DFT results

r²SCAN+rVV10 gives the reaction N-H* + Sn(NMe2)4 → N-Sn(NMe2)3* + HNMe2 (first ligand exchange) on TiN(111) where the next N layer is entirely NH (lateral cell area of 0.93 nm²) a length of the new Sn-N bond in the product of 2.02 Å.